DFT results

Calculations on Cu on Si's site in zinc-blende GeSi (F-43m) with DD-RSH-CAM (remark: a charge may not be stable; a lower state may be missing; a further charge may be stable; this method missed its lab check) yield a minimum stable charge state of -2 e. Calculations on a Mn interstitial defect (Mn_i) in monoclinic ZrO2 (No. 14) with DFT-HSE06 (remark: a lower state may be missing; this method missed its lab check) yield a minimum stable charge state of -1 e. Calculations on a substitutional Sn impurity at the Zn site (Sn_Zn) in cubic ZnTe (No. 216) with r2SCAN+rVV10 with HSE06 band edges (remark: a charge may not be stable; a further charge may be stable) yield a minimum stable charge state of -2 e. With DD-RSH-CAM, we obtain for Sc on La's site in hexagonal La2O3 (P-3m1) a minimum stable charge state of -2 e.